Computed values

| Compound | Space group | System | Functional | Remark | Substitution energy E_sub [eV] |
|---|---|---|---|---|---|
| Hf4S3Se4Te | P3m1 | zirconium replacing hafnium (Zr(Hf)) (site 2 of 4), substituted fraction x = 1/12 | r2SCAN+SOC | doubtful: it includes the strain energy of another functional's geometry | -0.05 |
| YTi2Co2 | I4/mmm | Ni substituting for Co, 1 in 10 | DFT (LDA) | doubtful: it includes the strain energy of another functional's geometry | -0.01 |